First-principles data

Ti7Bi (I4/mmm)
functional: r²SCAN
cell volume per atom: 18 A^3/atom

CsSr2PaO5 (Immm)
functional: r²SCAN
magnitude of CQ(Sr): 49.0 MHz
max. NQR freq. (Sr): 8.16 MHz
EFG tensor eigenvalue Vzz for Pa: -33.0 ×10²¹ V/m²
quadrupole asymmetry parameter for protactinium: 0.81

SrLa2Zn9 (R-3m)
functional: r²SCAN
ΔEf: -0.3 eV/atom

Y5Sb4Te (Immm)
functional: r²SCAN+rVV10
ΔEf: -1.5 eV/atom

UHBr6 (P-1)
functional: r²SCAN+rVV10
Br 4p-band center vs. VBM (occupied states): -1.78 eV

Cu3Al (P4/mmm)
functional: r²SCAN
shear modulus G: 44.3 GPa
E-modulus: 121 GPa
transverse contraction ratio: 0.37
mass density: 7.48 g/cm³
hydrostatic bulk modulus: 152 GPa
AU: 9.1
expt.: Cu3Al (bcc, Im-3m): Young's modulus 81.4 GPa (polycrystal, 873 K)

Na2Yb(CO3)2F (C2/c)
functional: r²SCAN
5d-projected electron count per Yb site in the occupied bands: 1.1
Yb 5d-band center vs. VBM (occupied states): -4.33 eV
4f-projected electron count per Yb site in the occupied bands: 13.1
Yb 4f-band center vs. VBM (occupied states): -1.49 eV
2p-projected electron count per C site in the occupied bands: 1.4
C 2p-band center vs. VBM (occupied states): -5.99 eV

Na2PaUO6 (P21/c)
functional: r²SCAN shifted to the HSE06 gap
long-wavelength refractive index: 1.93
electronic part of the relative permittivity (εel): 3.73
n at 589 nm: 1.97
long-wavelength birefringence: 0.004
birefringence at 589 nm: 0.004
constringence: 39

YPt5 (P6/mmm)
functional: r²SCAN
average Bader charge of Y: 1.98 e
average Bader charge of Pt: -0.40 e

MnAu4Al (C2/m)
functional: r²SCAN
cell volume per atom: 17 A^3/atom

BaLaIr4Ge4 (P4/mmm)
functional: r²SCAN
electronic density of states at the Fermi level N(EF): 0.50 per eV per atom

C11H14N2O7S (P21)
functional: r²SCAN+rVV10
mh* along b: 15 m_0
hole effective mass along [100]: 48 m_0